Calculated properties

Formula; Space group; Case; Method; ΔE_sub [eV]
Al1 Mo5 Pt1 Ru1; Pmm2, #25; silver replacing platinum, 1 in 4; HSE; 2.4